crystal	space group	case	functional	remark	result
Cd3SSe2	Imm2	(010) surface, 6.4 Å film	DFT-PBEsol	-	average nearest-neighbor distance 2.541 angstrom; slab thickness between the outermost nuclei 4.586 angstrom; shortest nearest-neighbor distance 2.506 angstrom
MoSSe	C2/m	sheet, 1 layer	rev-vdW-DF2	-	conduction band minimum below the vacuum level 4.10 eV
CsCl-type CoGa (1 1 0) surface	-	8.2 Å thick film	DFT-PBE	-	average DOS within approximately ±0.2 eV of the Fermi level 0.810 states/eV per atom
alpha-tungsten disilicide (0 0 1) surface	-	15.6 Å thick film	DFT-PBE	doubtful: it includes the strain energy of another functional's geometry	surface energy γ 2.52 J m⁻²
HfTi₆N₇	P-1, no. 2	Hf_Ti⁰ (site 2 of 3), simulation box of 28 atoms	DFT-PBE	-	mean outward displacement of first-shell atoms from the defect site 0.036 angstrom; maximum displacement of a host atom from its unrelaxed position 0.047 angstrom
B3 zinc oxide	-	N_O, N doping level: 6.25%	DFT-HSE06	-	total spin moment m_s of the cell 1 μB
MoAl₂	P4/mmm, no. 123	-	DFT-PBE	-	a 4.567 angstrom; c lattice constant 2.759 angstrom
ordered Zr₀.₂₅Ti₀.₇₅O₂	C222, no. 21	V_Ti⁰ (site 2 of 2), 36 atoms per supercell, pure elements as reference	DFT-r2SCAN	doubtful: it includes the strain energy of another functional's geometry	defect formation enthalpy ΔH_f 16.52 eV